First-principles data

We ran GFN1-xTB (tight binding) on Al2 As4 Ga3 P1 in R3m (uniaxial strain ε = -2.4% along [11-20]) (remark: without LO-TO splitting) and found that its highest-frequency Γ mode without LO–TO splitting is 358 cm-1.